When MgZn3O4 [P3m1] (+1% biaxial strain in the (11-20) plane) is calculated with MACE-MPA-0 (machine-learned potential), the E(ε) − E(0) is 1.377 meV per atom and the direction-averaged in-plane stress σ_ip (positive for tension) is 1.799 GPa.
When WO₃ [Pm3̄m, #221] (-0.8% (110) biaxial strain) is calculated with WC, the E(ε) − E(0) is 2.575 meV per atom and the direction-averaged in-plane stress σ_ip (positive for tension) is -3.740 GPa.
We ran EAM (force field) on CoAg [R-3m] (+2.25% uniaxial strain along [0001], other dimensions held) and found that its E(ε) − E(0) is 5.606 meV per atom and its uniaxial tensile stress (negative in compression) is 5.467 GPa.
We ran rSCAN on α-LiAlO₂ (-2.4% (0001) biaxial strain) and found that its E(ε) − E(0) is 17.02 meV per atom and its direction-averaged in-plane stress σ_ip (positive for tension) is -14.44 GPa.